With GGA-PBEsol, we obtain for Na2HgSe2 [I4/mmm] (+0.8% biaxial strain in the (001) plane) a static dielectric constant of 8.0. Calculations on strontium fluorosilicate (SrSiF6) [R-3, No. 148] (with the lattice vectors of CaSiF6) with r²SCAN+D3(BJ)-ATM yield a static dielectric constant of 5.7. Calculations on magnesium germanium nitride (MgGeN2) [I-42d, No. 122] with GGA-PBEsol yield a static dielectric constant of 9.3. With GGA-PBEsol, we obtain for Mg4PbSeTe4 [I4/mmm, No. 139] (P = 6 GPa) (remark: doubtful) a static dielectric constant of 24.7. Calculations on RbTeTl [R3m, No. 160] with GGA-PBEsol yield a static dielectric constant of 9.9. With r2SCAN meta-GGA, we obtain for AsAuSi [R3m, No. 160] (-3% uniaxial deformation along [11-20]) a static dielectric constant of 12.2. Calculations on Ba2ZnH6 [P-3m1] with PBEsol+D3(BJ) yield a static dielectric constant of 14.7. Calculations on CdOSrTe [P63mc, No. 186] with r²SCAN+D3(BJ)-ATM yield a static dielectric constant of 11.4. With r2SCAN meta-GGA, we obtain for Al2GeSe [I-42d, No. 122] (biaxially strained by +2% in the (001) plane) a static dielectric constant of 12.5. Calculations on Na2CdSnS4 [I-4] (+3.38% shear strain between [110] and [001]) with r2SCAN meta-GGA yield a static dielectric constant of 7.3. Calculations on ClO2Rb [Cmcm, No. 63] (biaxially strained by -1% in the (001) plane) with r²SCAN+D4 yield a static dielectric constant of 5.3. Calculations on AgF2Na [R-3m, No. 166] with GGA-PBEsol yield a static dielectric constant of 5.2. Calculations on MgSe4TeZn4 [Cm, No. 8] with GGA-PBEsol (remark: doubtful) yield a static dielectric constant of 10.0. Calculations on Ba2CN2Cl2 [C2/m] with r2SCAN meta-GGA yield a static dielectric constant of 7.4. Calculations on Li2MgCl2Br2 [Cmmm] with r2SCAN meta-GGA yield a static dielectric constant of 13.1. With GGA-PBEsol, we obtain for Mg5SSe4 [Immm] a static dielectric constant of 17.4.